{"formula": "a Σ13(510) grain boundary in Mo", "xc": "DFT-r2SCAN", "grain boundary excess volume [angstrom]": 0.236, "specific resistance γ_R [fΩ m²]": 0.5757}
{"formula": "Σ3 twist (110) grain boundary in Cu, second form", "xc": "PET-MAD (a learned potential)", "grain boundary excess volume [angstrom]": 0.154}